First-principles data

formula; system; method; remark; result
non-crystalline Si3N4 with 4.3 surface NH2 and 4.3 surface NH per square nanometer; "reaction N-H* + RuCpEt(CO)2 → N-RuEt(CO)2* + CpH (RuCpEt(CO)2 = dicarbonyl(cyclopentadienyl)(ethyl)ruthenium) at a full inhibitor layer of acetic acid (bound by AcOH + NH2* → C2H3O2* + NH3; 4.3 per nm²), in-plane cell area 1.16 nm², pressure of the gas 10 Pa"; transition-state theory on rev-vdW-DF2//r2SCAN+rVV10; "not checked against measurements; its edge-sharing tetrahedra may be unusually reactive; one patch of a glass that a learned potential made; the slab has a lower form; with estimated vibrations"; "log10(net TOF / s⁻¹) at 150 °C, without competing reactions -27.1; log10(net TOF / s⁻¹) at 250 °C, without competing reactions -22.3; log10(net TOF / s⁻¹) at 350 °C, without competing reactions -18.9"
amorphous SiO2 surface with an OH density of 4.1 nm⁻²; "reaction O-H* + Mo(NtBu)2(NMe2)2 → O-Mo(NtBu)2(NMe2)* + HNMe2 (Mo(NtBu)2(NMe2)2 = bis(tert-butylimido)bis(dimethylamido)molybdenum) at a full inhibitor layer of butylphosphonic acid (bound by BuPO3H2 + OH* → PC4H10O3* + H2O; 3.4 per nm²), less one molecule per cell,, in-plane cell area 1.45 nm², pressure of the gas 10 Pa"; transition-state theory on HSE06-D3(BJ)//r2SCAN+rVV10; "not checked against measurements; a lower path may exist; one patch of a glass that a learned potential made; the slab has a lower form; with estimated vibrations"; "log10(net TOF / s⁻¹) at 150 °C, without competing reactions -11.1; log10(net TOF / s⁻¹) at 250 °C, without competing reactions -9.0; log10(net TOF / s⁻¹) at 350 °C, without competing reactions -8.1"
clean Ru(0001); "reaction Ru(C6H6)(chd) → Ru(chd)* + C6H6* (Ru(C6H6)(chd) = (benzene)(1,3-cyclohexadiene)ruthenium) at a full inhibitor layer of acetic acid (bound by AcOH → C2H3O2* + ½ H2; 7.6 per nm²), less one molecule per cell,, in-plane cell area 1.57 nm², pressure of the gas 10 Pa"; transition-state theory on rev-vdW-DF2//r2SCAN+rVV10; "not checked against measurements; a structure isn't fully relaxed; a surface atom is drawn up, over an unknown barrier; from a constrained structure, not a true saddle; its electronic state is in doubt; the final products' energy is unknown; with estimated vibrations"; "log10(net TOF / s⁻¹) at 150 °C, without competing reactions -81.1; log10(net TOF / s⁻¹) at 250 °C, without competing reactions -66.0; log10(net TOF / s⁻¹) at 350 °C, without competing reactions -55.8"
clean W(110); "reaction [C7H5O]* + MoCl5 → Cl* + [C7H5O]MoCl4* at a full inhibitor layer of benzaldehyde (bound by benzaldehyde → C7H5O* + ½ H2; 2.0 per nm²), in-plane cell area 1.48 nm², pressure of the gas 10 Pa"; transition-state theory on r2SCAN+rVV10; "not checked against measurements; the product can fall back, so it assumes a further step that takes 1 s; with estimated vibrations"; "log10(net TOF / s⁻¹) at 250 °C, without competing reactions -0.4; log10(net TOF / s⁻¹) at 400 °C, without competing reactions 1.0; log10(net TOF / s⁻¹) at 550 °C, without competing reactions 0.4"
amorphous HfO2 surface with an OH density of 6.7 nm⁻²; "reaction O-H* + Hf(MeCp)2Me(OMe) → O-Hf(MeCp)2Me* + MeOH (Hf(MeCp)2Me(OMe) = methoxo(methyl)bis(methylcyclopentadienyl)hafnium) at a full inhibitor layer of bis(dimethylamino)dimethylsilane (bound by SiMe2(NMe2)2 + H* → SiC4H12N* + C2H7N; 1.7 per nm²), less one molecule per cell,, in-plane cell area 1.19 nm², pressure of the gas 10 Pa"; transition-state theory on rev-vdW-DF2//r2SCAN+rVV10; "not checked against measurements; a spectator ligand has slipped on or left its metal; one patch of a glass that a learned potential made; with estimated vibrations"; "log10(net TOF / s⁻¹) at 150 °C, without competing reactions -4.6; log10(net TOF / s⁻¹) at 250 °C, without competing reactions -4.7; log10(net TOF / s⁻¹) at 350 °C, without competing reactions -4.8"
amorphous Al2O3 surface with an OH density of 7.2 nm⁻²; "reaction O-H* + MoCl5 → O-MoCl4* + HCl at a full inhibitor layer of bis(dimethylamino)dimethylsilane (bound by SiMe2(NMe2)2 + H* → SiC4H12N* + C2H7N; 1.8 per nm²), less one molecule per cell,, in-plane cell area 1.11 nm², pressure of the gas 10 Pa"; transition-state theory on r2SCAN+rVV10; "not checked against measurements; one patch of a glass that a learned potential made; the slab has a lower form; with estimated vibrations"; "log10(net TOF / s⁻¹) at 250 °C, without competing reactions 4.1; log10(net TOF / s⁻¹) at 400 °C, without competing reactions 4.1; log10(net TOF / s⁻¹) at 550 °C, without competing reactions 4.0"